r²SCAN gives hexagonal iron monostannide a calculated density of 7.89 g/cm³, an energy relative to the most stable decomposition products of 69 meV atom⁻¹, an E_coh per atom of 3.89 eV per atom and a DOS at E_F of 0.45 per eV per atom. r²SCAN gives PbGe2O6 [C2/m] a compression modulus of 170 GPa.